DFT results

At the HSE06 + transition-state theory with r2SCAN prefactors level, interstitial H in a-InGaZnO$_{4}$ cooled at a rate of 270 K ps⁻¹ (168-atom supercell, sample 1) (remark: a learned potential made the glass; the activation energy is too high, to judge by measurements) shows a log10 of the defect's diffusivity in cm²/s (charge +1, at 100 °C) of -19.1, a log10 of the defect's diffusivity in cm²/s (charge +1, at 200 °C) of -15.2, a log10 of the defect's diffusivity in cm²/s (charge +1, at 300 °C) of -12.7 and a log10 of the defect's diffusivity in cm²/s (charge +1, at 400 °C) of -10.9.